Q: What does PET-OMat-S (machine-learned potential) give for Ti<sub>2</sub>HfCN<sub>2</sub> [Immm, #71] (-2.4% biaxial strain in the (100) plane)?
A: The strain energy per atom is 20.14 meV atom⁻¹ and the average in-plane normal stress (+ tensile, − compressive) is -13.11 GPa.